Computed values

When Cu2InAlSe4 (Aem2, No. 39) is calculated with r2SCAN, the total energy with respect to the I-42m-ordered phase is 34.19 meV atom⁻¹.